Calculated properties

the precursor complex in the gas-phase ligand metathesis of NbCl5 with Al(C2H5)3 giving Nb(C2H5)Cl4 and Al(C2H5)2Cl (total electron spin 0) was studied in PBE0-D3(BJ)//ωB97X-D3(BJ) (remark: not checked against measurements), where its enthalpy at 298 K relative to the separated reactants equals -41.1 kJ/mol. an intermediate of the gas-phase reaction Hf(N(CH3)2)3Cp + SiH(NH2)3 → HfH(N(CH3)2)2Cp + Si(NH2)3(N(CH3)2) (singlet, with both the old and the new bonds; second reactant: a molecular model of a hydride on nitride; surface modeled: silicon nitride) was studied in PW6B95-D3(BJ)//ωB97X-D3(BJ) (remark: not checked against measurements), where its enthalpy at 298 K relative to the separated reactants equals -36.8 kJ/mol. Within PBE0-D3(BJ)//ωB97X-D3(BJ), the pre-reactive complex of WOF4 and NH3 in their gas-phase addition to form W(NH2)(OH)F4 (total electron spin 0) (remark: not checked against measurements) is found to have an enthalpy at 298 K relative to the separated reactants of -67.5 kJ/mol. Within PBE0-D3(BJ)//ωB97X-D3(BJ), the reactant complex of the gas-phase oxidative addition Mo(CH2CHCH2)Cp(CO) + HI → MoH(CH2CHCH2)CpI(CO) (singlet) (remark: not checked against measurements) is found to have an enthalpy at 298 K relative to the separated reactants of -80.8 kJ/mol. the product complex of the gas-phase abstraction MoOF4 + SiH3 → MoOF3 + SiH3F (doublet) was studied in PBE0-D3(BJ)//ωB97X-D3(BJ) (remark: not checked against measurements), where its enthalpy at 298 K relative to the separated reactants equals -237.0 kJ/mol. Within PW6B95-D3(BJ)//ωB97X-D3(BJ), the reactant complex of the gas-phase protolysis Ni(acac)2 + N2H4 → Ni(NH2NH)(acac) + Hacac (triplet; Hacac: acetylacetone (enol), acac: acetylacetonate) (remark: not checked against measurements; a ground state's spin is unsure) is found to have an enthalpy at 298 K relative to the separated reactants of -78.6 kJ/mol. the reactant complex of the gas-phase reaction HN(CH3)2 + Si(O)(OSiH3)2 → Si(OH)(OSiH3)2(N(CH3)2) (singlet; second reactant: a molecular model of a silanone, which is an Si=O; surface modeled: silica) was studied in PW6B95-D3(BJ)//ωB97X-D3(BJ) (remark: not checked against measurements), where its enthalpy at 298 K relative to the separated reactants equals -163.7 kJ/mol. the reactant complex of the gas-phase reaction Mo(N(CH3)2)4 + SiH3OH → Mo(N(CH3)2)3(OSiH3) + HN(CH3)2 (singlet; second reactant: a molecular model of a lone silanol, in its smallest model; surface modeled: silica) was studied in ωB97M-V//ωB97X-D3(BJ) (remark: not checked against measurements), where its enthalpy at 298 K relative to the separated reactants equals -26.0 kJ/mol. Within PBE0-D3(BJ)//ωB97X-D3(BJ), the reactant complex of the gas-phase insertion MoO2F2 + SiF2 → MoO2(SiF3)F (singlet) (remark: not checked against measurements) is found to have an enthalpy at 298 K relative to the separated reactants of -33.0 kJ/mol. the prereaction complex for gas-phase formation of Pt(CH2CHCH2)(HCOO) and CH3CHCH2 from Pt(CH2CHCH2)2 and HCOOH by protonolysis (total electron spin 0) was studied in ωB97M-V//ωB97X-D3(BJ) (remark: not checked against measurements), where its enthalpy at 298 K relative to the separated reactants equals -30.1 kJ/mol. the reactant complex of the gas-phase reaction Ru(C2H5)Cp(CO)2 + Si(OH)(NH2)3 → Ru(OSi(NH2)3)(C2H5)(CO)2 + CpH (singlet; second reactant: a molecular model of a silanol on nitride; surface modeled: silicon nitride) was studied in PW6B95-D3(BJ)//ωB97X-D3(BJ) (remark: not checked against measurements), where its enthalpy at 298 K relative to the separated reactants equals -25.0 kJ/mol. Within PBE0-D3(BJ)//ωB97X-D3(BJ), the pre-reaction adduct for gas-phase formation of NH3 and Si(NH2)3(OCH2CH3) from CH3CH2OH and Si(NH2)4 (singlet; second reactant: a molecular model of an amino group; surface modeled: silicon nitride) (remark: not checked against measurements) is found to have an enthalpy at 298 K relative to the separated reactants of -31.0 kJ/mol. Within PBE0-D3(BJ)//ωB97X-D3(BJ), the reactant complex of the gas-phase reaction Si(CH3)2(N(CH3)2)2 + Si(OH)(OSiH3)3 → Si(OH)(CH3)2(N(CH3)2) + Si(OSiH3)3(N(CH3)2) (singlet; second reactant: a molecular model of a lone silanol; surface modeled: silica) (remark: not checked against measurements) is found to have an enthalpy at 298 K relative to the separated reactants of -53.9 kJ/mol. the product complex of the gas-phase ligand exchange CoCl2 + AlH3 → CoHCl + AlH2Cl (quartet) was studied in PBE0-D3(BJ)//ωB97X-D3(BJ) (remark: not checked against measurements), where its enthalpy at 298 K relative to the separated reactants equals -159.4 kJ/mol. the prereaction complex for gas-phase formation of Nb(HCOO)I4 and HI from NbI5 and HCOOH by protonolysis (total electron spin 0) was studied in ωB97M-V//ωB97X-D3(BJ) (remark: not checked against measurements), where its enthalpy at 298 K relative to the separated reactants equals -65.1 kJ/mol. the reactant complex of the gas-phase reaction MoCl5 + Si(NH2)4 → Mo(NHSi(NH2)3)Cl4 + HCl (doublet; second reactant: a molecular model of an amino group; surface modeled: silicon nitride) was studied in r2SCAN-D4//ωB97X-D3(BJ) (remark: not checked against measurements), where its enthalpy at 298 K relative to the separated reactants equals -108.7 kJ/mol. Within ωB97M-V//ωB97X-D3(BJ), the reactant complex of the gas-phase oxidative addition Ir(MeCp) + NH3 → IrH(MeCp)(NH2) (triplet state) (remark: not checked against measurements; strong spin-orbit coupling is left out) is found to have an enthalpy at 298 K relative to the separated reactants of -155.9 kJ/mol. Within PBE0-D3(BJ)//ωB97X-D3(BJ), the gas-phase MoOCl3 + AlI3 ligand-exchange product complex before dissociation into MoOCl2I and AlClI2 (total electron spin 1/2) (remark: not checked against measurements) is found to have an enthalpy at 298 K relative to the separated reactants of -135.6 kJ/mol. Within PW6B95-D3(BJ)//ωB97X-D3(BJ), the reactant-side complex (gas-phase silylation, AlH(CH3)2 + SiH2Cl2 → Al(SiHCl2)(CH3)2 + H2) (total electron spin 0) (remark: not checked against measurements) is found to have an enthalpy at 298 K relative to the separated reactants of -34.3 kJ/mol. Within ωB97M-V//ωB97X-D3(BJ), the pre-reactive complex of MoO2F2 and N2H4 in their gas-phase addition to form MoO(NH2NH)(OH)F2 (total electron spin 0) (remark: not checked against measurements) is found to have an enthalpy at 298 K relative to the separated reactants of -96.1 kJ/mol. Within PBE0-D3(BJ)//ωB97X-D3(BJ), the product complex of the gas-phase ligand exchange Pt(MeCp)(CH3)3 + AlH3 → PtH(CH3)3 + AlH2(MeCp) (total electron spin 0) (remark: not checked against measurements) is found to have an enthalpy at 298 K relative to the separated reactants of -148.9 kJ/mol. the reactant complex for gas-phase oxidative addition of HCl to Pt(CH3)2(CO) to give PtH(CH3)2Cl(CO) (total electron spin 0) was studied in PBE0-D3(BJ)//ωB97X-D3(BJ) (remark: not checked against measurements), where its enthalpy at 298 K relative to the separated reactants equals -41.9 kJ/mol. Within PBE0-D3(BJ)//ωB97X-D3(BJ), the reactant complex for gas-phase abstraction from Ga(CH3)3 by OH to give Ga(CH2)(CH3)2 and H2O (total electron spin 1/2) (remark: not checked against measurements) is found to have an enthalpy at 298 K relative to the separated reactants of -155.1 kJ/mol. the reactant complex of the gas-phase silylation Ni(tmeda)Cl2 + Si2H6 → Ni(tmeda)(SiH3)Cl + SiH3Cl (triplet; tmeda: tetramethylethylenediamine) was studied in PW6B95-D3(BJ)//ωB97X-D3(BJ) (ωB97X-V for some structures) (remark: not checked against measurements), where its enthalpy at 298 K relative to the separated reactants equals -31.2 kJ/mol. the reactant complex of the gas-phase ligand exchange Si(CH3)3(N(CH3)2) + Al(CH3)3 → Si(CH3)4 + Al(N(CH3)2)(CH3)2 (total electron spin 0) was studied in PBE0-D3(BJ)//ωB97X-D3(BJ) (remark: not checked against measurements), where its enthalpy at 298 K relative to the separated reactants equals -97.4 kJ/mol. the precursor complex in the gas-phase ligand metathesis of AlH(CH3)2 with AlCl3 giving AlH(CH3)Cl and Al(CH3)Cl2 (total electron spin 0) was studied in PW6B95-D3(BJ)//ωB97X-D3(BJ) (remark: not checked against measurements), where its enthalpy at 298 K relative to the separated reactants equals -152.8 kJ/mol. the prereaction complex for gas-phase formation of W(HCOO)Cl4 and HCl from WCl5 and HCOOH by protonolysis (total electron spin 1/2) was studied in PW6B95-D3(BJ)//ωB97X-D3(BJ) (remark: not checked against measurements; strong spin-orbit coupling is left out), where its enthalpy at 298 K relative to the separated reactants equals -78.2 kJ/mol. the reactant complex of the gas-phase ligand exchange Ru(Me-amd)2(CO)2 + Al(CH3)3 → Ru(Me-amd)(CH3)(CO)2 + Al(Me-amd)(CH3)2 (singlet; Me-amd: N,N'-dimethylacetamidinate) was studied in PBE0-D3(BJ)//ωB97X-D3(BJ) (remark: not checked against measurements), where its enthalpy at 298 K relative to the separated reactants equals -95.5 kJ/mol. the reactant complex of the gas-phase oxidative addition Rh(MeCp) + H2O → RhH(MeCp)(OH) (triplet) was studied in ωB97M-V//ωB97X-D3(BJ) (remark: not checked against measurements), where its enthalpy at 298 K relative to the separated reactants equals -54.6 kJ/mol. Within PBE0-D3(BJ)//ωB97X-D3(BJ), the Al(CH3)2Cl···SiCl2 reactant complex on the gas-phase insertion pathway to Al(SiCl2CH3)(CH3)Cl (total electron spin 0) (remark: not checked against measurements) is found to have an enthalpy at 298 K relative to the separated reactants of -91.0 kJ/mol. an oxidative-addition intermediate for RuCl2(CO)2(g) + H2(g) → RuH2Cl2(CO)2(g) (singlet spin state, old bonds retained alongside the new) was studied in r2SCAN-D4//ωB97X-D3(BJ) (remark: not checked against measurements), where its enthalpy at 298 K relative to the separated reactants equals -17.8 kJ/mol. Within r2SCAN-D4//ωB97X-D3(BJ), the reactant complex for gas-phase oxidative addition of SiH2Cl2 to Pt(CH3)2 to give Pt(SiH2Cl)(CH3)2Cl (total electron spin 0) (remark: not checked against measurements) is found to have an enthalpy at 298 K relative to the separated reactants of -108.3 kJ/mol.